DFT results

With optB88-vdW, we obtain for Ag substituting for Pd (site 3 of 3) in Pd8SbP2 (space group C2/m) (12.5% Ag) a near-Fermi-level density of states (DOS, window half-width ≈ 0.4 eV) of 0.393 states/eV per atom.
With HSE03, we obtain for a lead atom occupying an indium lattice site in FIn2La6N (space group Fm-3m, no. 225) (1 out of 8) a near-Fermi-level density of states (DOS, window half-width ≈ 0.4 eV) of 0.607 states/eV per atom.
Calculations on a nickel atom occupying a rhodium lattice site in Ba2Ge2RhRu (space group P-4m2, no. 115) (1 out of 4) with DFT (PBEsol) yield a near-Fermi-level density of states (DOS, window half-width ≈ 0.4 eV) of 0.622 states/eV per atom.
Calculations on a neutral Sb vacancy (next to 1 Ga and 3 In) in In3GaP2Sb2 (space group Pm) (32-atom cell) with hybrid DFT (HSE06) yield a near-Fermi-level density of states (DOS, window half-width ≈ 0.4 eV) of 0.111 states/eV per atom.
Calculations on a neutral zirconium antisite on the hafnium site (site 2 of 2) in Hf4N6TiZr (space group P3, no. 143) (36-atom supercell) with HISS yield a near-Fermi-level density of states (DOS, window half-width ≈ 0.4 eV) of 0.207 states/eV per atom.
With hybrid DFT (HSE06), we obtain for a neutral missing zinc atom (site 3 of 7) in Au3Zn13 (space group Amm2, no. 38) (32-atom supercell) (remark: doubtful) a near-Fermi-level density of states (DOS, window half-width ≈ 0.4 eV) of 0.207 states/eV per atom.
Calculations on Au2In3PtSc3 (space group P31m, no. 157) with DFT-LDA yield a near-Fermi-level density of states (DOS, window half-width ≈ 0.4 eV) of 0.496 states/eV per atom.
With DFT (r2SCAN), we obtain for Zn substituting for Ga in rock-salt GaTe (space group Fm-3m) (1 in 27) (remark: doubtful) a near-Fermi-level density of states (DOS, window half-width ≈ 0.4 eV) of 0.429 states/eV per atom.
With DFT (PBEsol), we obtain for a neutral native tin interstitial in InMg9Sn2 (space group P4/mmm, no. 123) (24-atom supercell) (remark: doubtful) a near-Fermi-level density of states (DOS, window half-width ≈ 0.4 eV) of 0.374 states/eV per atom.
Calculations on an oxygen atom occupying a carbon lattice site in CN2Ti2V (space group I4mm, no. 107) (1 out of 5) with PBEsol+U yield a near-Fermi-level density of states (DOS, window half-width ≈ 0.4 eV) of 0.268 states/eV per atom, a spin polarization near EF of -5.61 %, a net spin magnetisation per cell of 8.774 μ_B and a maximum site-projected spin moment of 1.923 μ_B.
With LAK, we obtain for Fe substituting for Mo (site 3 of 4) in Hf2Mo2C3Si (space group P3m1) (25% Fe) a near-Fermi-level density of states (DOS, window half-width ≈ 0.4 eV) of 0.388 states/eV per atom.
With DFT (r2SCAN), we obtain for Co2NiPd3 (space group Cm, no. 8) a near-Fermi-level density of states (DOS, window half-width ≈ 0.4 eV) of 0.895 states/eV per atom, a spin polarization near EF of -68.29 % and a maximum site-projected spin moment of 2.165 μ_B.
With DFT (PBEsol), we obtain for a neutral native yttrium interstitial in In2NiY6 (space group P-62m, no. 189) (27-atom supercell) a near-Fermi-level density of states (DOS, window half-width ≈ 0.4 eV) of 1.178 states/eV per atom.
With HISS, we obtain for Co8PtRh2 (space group C2/m, no. 12) (remark: doubtful: the run may have ended in a false, metastable or unconverged electronic or spin state) a near-Fermi-level density of states (DOS, window half-width ≈ 0.4 eV) of 0.252 states/eV per atom, a spin polarization near EF of -18.08 % and a maximum site-projected spin moment of 2.400 μ_B.
Calculations on a beryllium atom occupying a cobalt lattice site in L12 Co3Ta (16.7% Be-doped) with DFT (PBEsol) yield a near-Fermi-level density of states (DOS, window half-width ≈ 0.4 eV) of 0.598 states/eV per atom.
With DFT (r2SCAN), we obtain for a zirconium atom occupying a scandium lattice site (site 2 of 2) in LaSc6Y (space group P-6m2, no. 187) (16.7% Zr-doped) a near-Fermi-level density of states (DOS, window half-width ≈ 0.4 eV) of 1.522 states/eV per atom.
With r2SCAN+SOC, we obtain for Al3CuLa3Si2 (space group P31m, no. 157) a near-Fermi-level density of states (DOS, window half-width ≈ 0.4 eV) of 0.439 states/eV per atom.
With hybrid DFT (HSE06), we obtain for Al2Mo2Ti (space group P4/mbm, no. 127) a near-Fermi-level density of states (DOS, window half-width ≈ 0.4 eV) of 0.210 states/eV per atom.
With MS1, we obtain for a neutral missing tellurium atom (next to 1 Ga and 5 In) in GaIn2SeTe2 (space group I4mm, no. 107) (30-atom supercell) a near-Fermi-level density of states (DOS, window half-width ≈ 0.4 eV) of 0.336 states/eV per atom.
Calculations on CLa3Mg2 (space group P2/m, no. 10) with DFT (PBEsol) (remark: doubtful: the average over energy may be far from the value at the Fermi level itself, and can even change the other way) yield a near-Fermi-level density of states (DOS, window half-width ≈ 0.4 eV) of 0.857 states/eV per atom.
With SCAN, we obtain for Si substituting for P (next to 3 Al and 1 In) in InAl2P2Sb (space group P3m1) (25% Si) a near-Fermi-level density of states (DOS, window half-width ≈ 0.4 eV) of 0.163 states/eV per atom.
Calculations on a zinc atom occupying a platinum lattice site in Ge4Ni2PdPt (space group Pm, no. 6) (1 out of 4) with rev-vdW-DF2 yield a near-Fermi-level density of states (DOS, window half-width ≈ 0.4 eV) of 0.346 states/eV per atom.
Calculations on Mg2Pd5PtB (space group I4mm) with DFT (PBEsol) yield a near-Fermi-level density of states (DOS, window half-width ≈ 0.4 eV) of 0.521 states/eV per atom and an energy relative to the composition-weighted average of Mg2Pt6B and Mg2Pd6B in their Fm-3m forms of -7.675 meV per atom.
With DFT (r2SCAN), we obtain for a neutral Ir vacancy (site 3 of 3) in Hf2Ir5Pt (space group Pbam) (32-atom cell) a near-Fermi-level density of states (DOS, window half-width ≈ 0.4 eV) of 0.621 states/eV per atom.